DFT results

formula & space group & system & theory & remark & result \\
\hline
a-InGaZnO4 containing one V_O (cooling rate = 270 K/ps) & - & average over sites & HSE06 (relaxed in HSE06) & a learned potential made the glass; probably too shallow; leaves out levels buried in the valence band, so may be too shallow; some of its traps are shallow in r2SCAN, and may ionise in a larger cell & EKS − E_CBM for the filled defect level, q = 0 -1.47 eV \\
single Ru adatom on the Cu_0.75Co_0.25 top layer of Cu(111) & - & - & DFT (PBEsol) & the same calculation in r2SCAN+rVV10 missed its lab check on metal adatoms; a lower site may have been missed; the added element's arrangement is assumed & adsorption energy relative to the free atom (negative = bound) -5.005 eV \\
gas-phase protolysis Si(CH3)3(N(CH3)2) + CH3OH → Si(CH3)2(N(CH3)2)(OCH3) + CH4 & - & - & PW6B95-D3(BJ)//ωB97X-D3(BJ) & the same calculation in ωB97M-V missed its lab check on activation energies & ΔH‡ (298 K, singlet path, vs. separated reactants) 173.2 kJ mol⁻¹ \\
Ti(NH2)F* → Ti(NH2)* + F* on N/Ti-terminated TiN(100) & - & - & rev-vdW-DF2 & - & stretched Ti-F bond length in the TS geometry (bond breaking) 2.87 Å; imaginary frequency of the transition state (magnitude, rigid slab) 25 cm⁻¹; q_Bader(ads) at the TS -0.01 e; zero-point energy contribution to the forward activation barrier -0.06 eV \\
initially bare wurtzite ZnO(10-10), after adsorbing 6.0 HCl per nm² & - & removal of one surface atom as H2O(g), 1.34 nm² cell & r2SCAN+rVV10 & not checked against measurements; an upper bound & energy required for removal at the least strongly held site found, any ligands being taken from the surface 1.29 eV \\
gaseous SiH2(NEt2)⁺ & - & singlet, cation of: (diethylamido)dihydridosilicon & ωB97X-D3(BJ) & - & zero-point vibrational energy 4.313 eV \\
Lu-doped wurtzite AlN with Lu on 25% of cation sites & - & no applied stress, one quasirandom Al36Lu12N48 supercell, single-domain homogeneous reversal by way of the h-BN-type structure & HSE06 on r2SCAN+rVV10 geometries & - & calculated band-gap energy (at the transition state) 3.05 eV \\
gaseous SnMe2(OCH2CF3) & - & name: dimethyl(2,2,2-trifluoroethoxo)tin & ωB97M-V//ωB97X-D3(BJ) & not checked against measurements & adiabatic IE 6.52 eV \\
reaction CH3NH* → CH3N* + H* on Si-terminated ZrSi2(021) (axes c < a < b) & - & - & optB88-vdW//rev-vdW-DF2 & the same calculation in rev-vdW-DF2 missed its lab check & Ea from the adsorbed reactant 1.26 eV \\
one Hf atom on free-standing pristine hexagonal bilayer SiO2 & - & - & HSE06+rVV10 on r2SCAN+rVV10 geometries & the same calculation in r2SCAN+rVV10 missed its lab check & transition-state energy relative to the isolated atom, for passage through the sheet 0.80 eV \\
P4mm PbTiO3(001) slab between two VO2-terminated SrVO3(001) electrodes held at the same potential & - & tFE = 17 cation layers, PbO-terminated, cubic perovskite SrVO3 strained to the FE lattice, sharp interfaces, single domain & r2SCAN+rVV10 & not checked against measurements & out-of-plane strain at the film centre with respect to bulk constrained to the same in-plane lattice -2.1 %; bulk value of the average out-of-plane cation–anion polar shift 0.41 Å \\
hydroxylated bixbyite Y2O3(111), with 3.1 bridging OH per nm² & - & surface Y atom (bonded to 6 O, and to Cl of the adsorbate; 1.6 Å below the adsorbate-free surface's top heavy atom) beside the adsorbed product of the step O-H* + HfCl4 → O-HfCl3* + HCl, coverage 0.52 per nm² & PBEsol ΔSCF on r2SCAN+rVV10 geometries & its lab check passed, but had no case like this; the product may have lower forms; less sure for a transition metal in a compound & EB(Y 3d5/2) − EB(substrate Y 3d5/2) 0.17 eV \\
Ga(CH2)(CH3)2 + H2 abstraction channel of the gas-phase H + Ga(CH3)3 reaction & - & - & r2SCAN-D4//ωB97X-D3(BJ) & - & ΔH of reaction at 298 K -31.0 kJ mol⁻¹ \\
aluminium antimonide & F-43m, No. 216 & (111) coherent twin boundary, rotational twin, under 2% in-plane biaxial compression, one boundary per 36 Å & TASK on r2SCAN geometries & not checked against measurements; a shift away from the gap comes only from the repetition & calculated bandgap narrowing -0.042 eV; valence band edge shift with respect to the perfect crystal 0.010 eV; conduction band offset relative to the perfect crystal (positive upward) 0.052 eV \\
a-SiO2 (4.1 OH/nm²) & - & dimethylbis(methylcyclopentadienyl)hafnium adsorbed on a full inhibitor layer of acetic acid (bound by AcOH + OH* → C2H3O2* + H2O; 3.4 per nm²), less one molecule per cell,, 10 Pa gas pressure, 1.45 nm² cell & transition-state theory on r2SCAN+rVV10 & not checked against measurements; one patch of a glass that a learned potential made; the slab has a lower form; with estimated vibrations & log10 of the equilibrium fractional coverage of the molecular (non-dissociated) precursor state at 250 °C, ignoring its reactions -7.7 \\
dissociative electron attachment to gas-phase CuI producing Cu⁻ and I & - & - & r2SCAN-D4//ωB97X-D3(BJ) & not checked against measurements; includes a large, rough spin-orbit shift & 0 K thermochemical threshold energy 1.60 eV \\
monoclinic hafnium(IV) oxide & P21/c, No. 14 & point defect Au(Hf), spin magnetic moments of 0 and 1 μB in charge states -1 and -2, respectively & DD-r2SCAN & - & transition level ε(-1/-2) measured from the VBM 3.73 eV; transition level ε(-1/-2) measured down from the CBM 2.85 eV \\
non-crystalline In–Ga–Zn oxide with [In]:[Ga]:[Zn] = 1:1:4 & - & Zn atom (bonded to 4 O; 2.55 Å from the defect) at an O vacancy holding one H (charge +1; as H on metal; the missing O was bonded to 4 Zn; nearest metals Zn at 2.1 Å, Zn at 2.3 Å, Zn at 2.4 Å, Zn at 2.6 Å and Zn at 3.3 Å) & DFT (r2SCAN) & not checked against measurements; a learned potential made the glass; includes a lasting rearrangement of the glass; without the cell's charged background, about 0.2 eV higher per unit of positive charge; with the core hole its sign may differ & initial-state chemical shift of the Zn 1s binding energy from its mean in the defect-free film 0.17 eV; initial-state ΔBE(Zn 1s) vs. the same atom without the defect 0.34 eV \\
heavily doped InGaZnO4 (R3m) in which 1.4×10²¹ hafnium atoms per cm³ replace 11.1% of the zinc atoms & - & crystal with separate Ga and Zn layers, neutral dopants in a periodic supercell, undoped r2SCAN lattice parameters, without SOC & DFT (r2SCAN) & not checked against measurements & energy shift of the top of the valence band on doping, with the cores of the host atoms lined up -0.196 eV; valence-band-edge spectral weight after doping 67 %; VBM weight on Hf 0.3 %; ΔE_CBM (doped minus undoped, host cores aligned) -0.072 eV; Bloch spectral weight of the CB edge 99 %; Hf contribution to the conduction band minimum 1.0 % \\
the fcc Cu(111) / I4/mmm Pt2Si(112) junction & - & listed from the bottom up, matched at 16:4 surface cells, strained by up to 2.4%, each crystal's close-packed rows turned from the last one's by 10° & LAK + Landauer transport & the same calculation in r2SCAN missed its lab check on sharp joins of pure metals; an idealized interface & resistance–area product (RA) 1.02 fΩ m²; average electron reflection coefficient, incident from the bottom Cu 57.6 %; average reflection probability of electrons arriving from the overlying Pt2Si 38.9 %; ballistic Landauer conductance per unit area 0.4728 ×10¹⁵ S/m² \\
otherwise H-covered Si(001)-2×1, with its top three layers of Ge & - & reaction Cl* + H* → HCl(g) (recombinative desorption; both atoms leave one Ge atom) with both atoms from the first of two neighbouring top atoms that aren't dimerised (GeH-Cl and GeH-H), 2.36 nm² supercell & transition-state theory on HSE06-D3(BJ)//r2SCAN+rVV10 & r2SCAN+rVV10 missed its lab check on barriers & log10 of the rate coefficient for crossing the barrier, in s⁻¹, at 400 °C -0.2; log10 of the rate coefficient for crossing the barrier, in s⁻¹, at 600 °C 3.1; log10 of the rate coefficient for crossing the barrier, in s⁻¹, at 800 °C 5.1; log10 of the rate coefficient for crossing the barrier, in s⁻¹, at 1000 °C 6.5 \\
non-crystalline In–Ga–Zn oxide with [In]:[Ga]:[Zn] = 1:2:1 & - & O atom (bonded to 1 In, 1 Ga and 1 Zn; 3.99 Å from the defect) at an O vacancy holding two H (charge +2; as one H on metal and a hydroxyl; the missing O was bonded to 1 Ga and 3 Zn; nearest metals Zn at 1.8 Å, Zn at 1.9 Å, Zn at 2.1 Å, Ga at 2.4 Å and In at 3.4 Å) & DFT (r2SCAN) & not checked against measurements; a learned potential made the glass; without the cell's charged background, about 0.2 eV higher per unit of positive charge; with the core hole its sign may differ & initial-state chemical shift of the O 1s binding energy from its mean in the defect-free film -0.20 eV; initial-state ΔBE(O 1s) vs. the same atom without the defect 0.22 eV \\
wurtzite Al0.67Sc0.33N with 8.33% Ca and 8.33% Hf on the cation sublattice & - & zero stress, one Al24Sc16Hf4Ca4N48 special quasirandom structure (SQS), single-domain & DFT-LDA & not checked against measurements & elastic tensor component C11 271 GPa; elastic tensor component C12 172 GPa; elastic tensor component C13 140 GPa; elastic tensor component C33 104 GPa; elastic tensor component C44 113 GPa \\
reaction Mo(Cp)* → Mo(cyclo[CCHCHCHCH])* + H* on Mo(321) & - & - & harmonic transition-state theory on optB88-vdW//rev-vdW-DF2 & the same calculation in rev-vdW-DF2 missed its lab check on barriers & log10 k_fwd (s⁻¹) at 200 °C 9.2; log10 k_fwd (s⁻¹) at 300 °C 9.9; log10 k_fwd (s⁻¹) at 400 °C 10.5; log10 of the reverse rate coefficient in s⁻¹ per surface site at 300 °C, for unit coverages of the reacting species 4.1 \\
the reaction CH2NC* → CH2* + CN* on Si-terminated IrSi(011) (axes b < a < c) & - & - & optB88-vdW//rev-vdW-DF2 & not checked against measurements & reaction energy with each species adsorbed separately 0.28 eV \\
amorphous In-Ga-Zn oxide (In:Ga:Zn = 3:1:2) & - & O atom (neighbours Zn at 1.97 Å (which has 3 O), Zn at 1.99 Å (4 O), In at 2.18 Å (6 O), In at 2.26 Å (6 O); 3.05 Å from the defect) at an O vacancy (charge +1; the missing O was bonded to 3 In and 1 Zn; nearest metals Zn at 1.7 Å, In at 2.1 Å, In at 2.4 Å, In at 2.7 Å and In at 3.4 Å) & HSE06 on r2SCAN geometries & not checked against measurements; a learned potential made the glass; it may ionize in a larger cell; this form is never the stable one in HSE06 & isotropic component of the ¹⁷O hyperfine tensor -59.1 MHz; smallest-magnitude principal component of the oxygen-17 hyperfine interaction -49.9 MHz; oxygen-17 principal hyperfine parameter A of intermediate magnitude -50.2 MHz; largest-magnitude principal value of the ¹⁷O hyperfine tensor -77.3 MHz \\
substitutional La at the Si site in an amorphous SiO2 stack between W(110) electrodes with 1.8 extra O/nm² & - & 3.0 Å from the electrode's outermost atomic layer at interface 1, bonded to 4 O, 8.8×10¹³ cm⁻² & DFT (r2SCAN) & one site in one model; the defect moves or rebonds away from this site; includes another atom's leaving its site; not checked against measurements & formation energy at the electrode's Fermi level (against double hcp La and Si) -3.16 eV \\
gas-phase reaction SiCpF3 → SiF3 + Cp & - & - & CCSD(T)//PBE0-D3(BJ) & not checked against measurements & bond dissociation enthalpy at 298 K 346.4 kJ mol⁻¹ \\
zinc monoselenide & F-43m, No. 216 & positive Frank partial dislocation, 1/3⟨111⟩ partial dislocation, line along ⟨110⟩, fault in the (111) plane, core configuration of lowest energy found, periodic dipoles with 20 Å between cores & DFT (r2SCAN) & not checked against measurements & smallest bond angle in the zinc-core dislocation structure 73 °; max. bond angle, Zn dislocation core 153 °; lowest Voronoi volume change per atom with respect to the bulk, Zn core -9.9 %; upper limit of the per-atom Voronoi volume change with respect to the perfect crystal, Zn core 8.5 % \\
amorphous In-Zn-O with In:Zn = 2:1 & - & O atom (bonded to 2 In and 1 Zn at 1.91 to 2.15 Å), defect-free, melt-quenched sample 2 & r2SCAN with semicore states & such values missed their lab check; a learned potential made the glass & ¹⁷O C_Q 4.63 MHz \\
interstitial O in amorphous In-Ga oxide (In:Ga = 1:2) & - & at a site where it rests at charge 0 as a peroxide ion, with O bonded to Ga at 1.82 Å, and O bonded to Ga at 1.81 Å, Ga at 2.22 Å, Fermi level at the conduction band minimum, against ½O2 & hybrid DFT (HSE06) & a learned potential made the glass; not checked against measurements, and a related check on crystals missed; one site in one model & ΔEf (charge 0) 1.21 eV \\
ditantalum carbide & P-3m1, No. 164 & point defect Co(C) & RPBE on r2SCAN geometries & not checked against measurements & dissolution energy of Co with bulk Co and diamond as reference states 5.67 eV \\